First-principles data

At the r2SCAN level, a Re-for-Ti substitution in titanium trialuminide in #139 shows a net Bader charge of rhenium of -3.91 e, a μ(Re) of 0 Bohr magnetons, an Ω_rel of -7.6 Å³ and a shortest Re-Al interatomic distance of 2.67 Å.
According to r2SCAN, vacancy-mediated Re diffusion in IrAl in #221 (on the Ir sublattice, in a pair with one Ir vacancy) has a Bader charge of Re in the lowest-energy configuration of -2.42 e, a m_Re, lowest-energy state of 0 Bohr magnetons, a relaxation volume in the lowest-energy state of -5.2 Å³, a shortest Re–Al interatomic distance in the most stable configuration of 2.56 Å and a shortest Re–Ir interatomic distance in the most stable configuration of 3.03 Å.